DFT results

We ran WC on N substituting for O (4-fold site) in La2Nb2O5S2 [I4/mmm] (20% N) and found that its density of states within about 0.4 eV of the Fermi energy is 0.260 states/eV per atom.